{"compound": "cubic ordered PbTe0.25S0.75", "space_group": "Pm-3m, No. 221", "method": "PBE", "remark": "doubtful: the gap is so narrow that the bands may be crossed or inverted", "calculated band gap Eg [eV]": 0.12}